low-density non-crystalline InGaZnO₄ (mass density 4.75 g/cm³), O atom (neighbours Ga at 1.84 Å (which has 4 O), Zn at 1.88 Å (3 O), Ga at 1.98 Å (3 O); 3.1 Å from the defect) at an O vacancy (charge 0; the missing O was bonded to 1 Ga and 2 Zn; nearest metals Ga at 1.5 Å, Zn at 1.7 Å, Zn at 2.8 Å, In at 3.1 Å and Ga at 3.6 Å), spectral broadening 1 eV, measured ZnO peak used as the energy calibration standard by LAK with a full core hole on r²SCAN geometries (remark: such values missed their lab check; a learned potential made the glass) -> O K-edge XANES onset energy at σ = 0.25 Mb 531.72 eV, O K-edge absorption centroid position in the 528–548 eV window 538.24 eV, 1st peak energy in O K-XANES (of 3 peaks) 533.7 eV, energy position of oxygen K-edge XANES peak 2 of 3 537.3 eV, energy of the 3rd of 3 peaks in the O K-edge XAS spectrum 540.2 eV